* BaGd2F8 (space group C2/m, monoclinic): r²SCAN centre of gravity of the occupied Ba p-orbital PDOS -8.75 eV, F p-band minimum minus Ba p-band maximum 4.93 eV
* BaSc2F8 (space group Fm-3m): LDA centre of gravity of the occupied Ba p-orbital PDOS -7.10 eV
* BaCa2F6 (space group I4/mmm): r²SCAN centre of gravity of the occupied Ba p-orbital PDOS -8.21 eV